amorphous In-Ga-Zn oxide (In:Ga:Zn = 3:2:1), O atom (bonded to 1 In, 2 Ga and 1 Zn; 2.13 Å from the defect) at interstitial H (charge -1; as H on metal; nearest metals In at 1.7 Å, In at 2.0 Å, Ga at 2.6 Å, Ga at 2.7 Å and Ga at 3.5 Å) / r²SCAN (remark: such values missed their lab check; a learned potential made the glass; usually not the lowest form at this charge) / ¹⁷O quadrupolar coupling constant C_Q: -3.47 MHz / quadrupolar asymmetry parameter η<sub>Q</sub>: 0.82
a-In–Ga–Zn–O with cation ratio In:Ga:Zn = 3:1:1, O atom (bonded to 4 In; 2.57 Å from the defect) at an O vacancy (charge 0; the missing O was bonded to 4 In; nearest metals In at 1.9 Å, In at 2.0 Å, In at 2.6 Å, In at 2.6 Å and In at 3.6 Å) / LAK on r2SCAN geometries (remark: such values missed their lab check; a learned potential made the glass) / ¹⁷O quadrupolar coupling constant C_Q: -1.34 MHz
amorphous In-Ga oxide (In:Ga = 1:2), O atom (bonded to 2 In and 2 Ga; 3.55 Å from the defect) at an O vacancy (charge 0; the missing O was bonded to 1 In and 2 Ga; nearest metals Ga at 1.4 Å, Ga at 2.0 Å, In at 2.1 Å, Ga at 3.4 Å and Ga at 3.4 Å) / HSE06 on r2SCAN geometries (remark: such values missed their lab check; a learned potential made the glass) / ¹⁷O quadrupolar coupling constant C_Q: -3.59 MHz
amorphous InGaZnO<sub>4</sub> with a low mass density of 5.53 g cm⁻³, O atom (bonded to 2 Ga and 1 Zn; 3.47 Å from the defect) at an O vacancy (charge +2; the missing O was bonded to 1 In and 3 Zn; nearest metals Zn at 2.1 Å, In at 2.2 Å, Zn at 2.7 Å, Zn at 2.8 Å and Ga at 3.3 Å) / LAK on r2SCAN geometries (remark: such values missed their lab check; a learned potential made the glass; the sign means little, as η is near 1) / ¹⁷O quadrupolar coupling constant C_Q: 4.73 MHz